Computed values

crystal	case	method	remark	net p spin on the atom (in its PAW sphere) [electrons]
α-quartz silica	defect pair of S at the O position and a Si monovacancy, charge -1, spin 1/2, about C1 symmetry, nucleus: O with 1 Si at 1.58 Å, 2.22 Å from the atom with the most spin	DFT-HSE06	this charge is never the stable one	0.239